Computed values

Calculations on CaTi2O4 (001) [Cmcm] on RuAl (100) [Pm-3m] with r²SCAN+rVV10 yield a work of separation of 3.28 J/m2, a smallest cross-interface atomic separation of 2.00 angstrom and a Φ(CaTi2O4) − Φ(RuAl) of -1.57 eV.